Q: What does r2SCAN give for the orthorhombic ferrous disulfide(010) surface (terminated by S over Fe, from the bulk band edges)?
A: The electron affinity is 3.76 eV.